First-principles data

We ran r²SCAN on VGa2F4 (I4/mmm) and found that its V/N is 17.3 A^3/atom. When trigonal ScHf3N2S2 (#156) is calculated with BEEF-vdW, the V/N is 14.5 A^3/atom. We ran PET-MAD-S 1.6 (machine-learned potential) on trigonal InB3AsSb3 (#156) and found that its V/N is 21.0 A^3/atom. We ran r²SCAN+D3(BJ) on monoclinic CsLiSnBr4Cl2 (#5) and found that its V/N is 34.9 A^3/atom. When tetragonal ordered Cs0.25K0.75H (#139) (P = 1.5 GPa) is calculated with r²SCAN, the V/N is 23.1 A^3/atom. We ran PET-OMat-S (machine-learned potential) on Ca4ZnAg (I422) and found that its V/N is 31.3 A^3/atom. We ran GGA-PBEsol on AgGeSiP3 (P1) and found that its V/N is 19.8 A^3/atom. We ran r²SCAN on trigonal YAgSe2 (#164) and found that its V/N is 24.1 A^3/atom. We ran r²SCAN+SOC on tetragonal NiCuIn4 (#123) and found that its V/N is 20.0 A^3/atom. When orthorhombic ordered Zr0.5Ti0.5Si (#38) is calculated with PET-MAD-S 1.6 (machine-learned potential), the V/N is 16.3 A^3/atom. When orthorhombic BaCd3O4 (#65) is calculated with HSE, the V/N is 18.1 A^3/atom. When tetragonal V4RhAu3 (#139) is calculated with SevenNet-0 (machine-learned potential), the V/N is 15.2 A^3/atom. When rhombohedral Ti2InB6 (#166) is calculated with r²SCAN, the V/N is 9.4 A^3/atom. We ran r²SCAN on Sr2MgCd3In2Sn2 (C2) and found that its V/N is 27.7 A^3/atom. When orthorhombic Fe3PtB2 (#42) is calculated with GGA-PBEsol, the V/N is 9.7 A^3/atom. We ran r²SCAN+SOC on Ge4S3Se (I4/mmm) and found that its V/N is 20.3 A^3/atom.